Computed values

Crystal; Space group; Case; Theory; Remark; Ionisation energy [eV]
NaAg2TlSe2; P-3m1; (11-20) surface, 6.7 Å thick layer; HISS+SOC; -; 5.5
BiSbSe3; Pmn2_1; two-dimensional (2D) nanosheet, 2 layers thick; HSEsol; -; 5.6
Ga6P2As3Sb; Cm; (010) surface, 17.9 Å thick layer; DFT-HSE06; -; 5.2
CdSbSe2I; C2/m; (110) surface, 7.9 Å thick layer; rev-vdW-DF2; -; 6.1
silver indium disulfide; Pmn2_1; (100) surface, 4.1 Å thick layer; DFT-r2SCAN; -; 5.7
Cu2InAlTe4; I-42m; (100) surface, 6.1 Å film; HISS; -; 5.4
In5Cl3I2; C2/m; (010) surface, 9.5 Å film; DFT-HSE06; -; 5.6
RbScGeBr6; P312; (11-20) surface, 14.0 Å thick layer; DFT-PBEsol; -; 6.5
GeSb2Te4; Pbam; sheet, 1 layer; r2SCAN+rVV10; -; 4.3
ordered CdS0.2Te0.8; Imm2; (100) surface, 6.7 Å thick layer; DFT-PBEsol; -; 5.4
In3GaAsSb3; R3m; (11-20) surface, 4.5 Å film; DFT-r2SCAN; -; 5.1
ditin trioxide; -; Sb(Sn) center (6-fold site) in a sheet, on 1 of 12 sublattice sites; DFT-HSE06; doubtful; 4.7
InAlPSb; P3m1; (11-20) surface, 4.2 Å film; DFT-r2SCAN; -; 5.6
BaCo2F6; P-31m; (11-20) surface, 10.6 Å thick layer; DFT-r2SCAN; -; 5.3
WSnS3Te; Imm2; (010) surface, 8.7 Å thick layer; DFT-HSE06; doubtful: this k-mesh is coarse for a metal; 5.0
TiMnO4; P2/c; (001) surface, 4.9 Å film; HISS; not the ground state; 8.7
rubidium trichlorostannate; P2_1/m; (100) surface, 11.0 Å thick layer; r2SCAN+D3(BJ)-ATM; -; 6.2
MgZn2S2Te; Imm2; (100) surface, 6.0 Å thick layer; HISS; -; 5.9
AgIn2PSe2; I-4m2; (100) surface, 8.4 Å thick layer; DFT-HSE06; -; 5.0
Pt3Te8; R-3; (0001) surface, 3.6 Å thick layer; r2SCAN+SOC; -; 4.1
TaWReS6; Cm; two-dimensional (2D) nanosheet, 1 monolayer; DFT (LDA); -; 5.9
ZrSnO4; I-4m2; (100) surface, 5.9 Å thick layer; DFT-r2SCAN; -; 6.6
KMoPO5Cl; P4/nmm; (100) surface, 9.7 Å film; DFT-HSE06; -; 6.5
In2Ga3As2Sb3; Imm2; (100) surface, 6.5 Å thick layer; DFT-r2SCAN; -; 4.7
calcium thiosilicate; Fddd; (010) surface, 11.9 Å thick layer; DFT-r2SCAN; -; 6.2
Ga2PAs; R-3m; (11-20) surface, 9.8 Å film; DFT-PBEsol; -; 5.0
Al2BP3; Imm2; (100) surface, 5.4 Å thick layer; DFT-r2SCAN; -; 5.6
Rb2MgFeH6; P-3m1; (11-20) surface, 6.0 Å thick layer; LAK; -; 2.5
scheelite scandium orthovanadate; -; (001) surface, 10.5 Å thick layer; DFT (LDA); -; 8.1
powellite (calcium molybdenum oxide); -; (001) surface, 11.3 Å thick layer; DFT-r2SCAN; -; 7.7
In3Ga5Se4S4; Pm; sheet, 1 layer; rVV10; doubtful; 6.0
Cd3Zn3S4Se2; C2; (100) surface, 6.0 Å thick layer; DFT-PBEsol; -; 5.9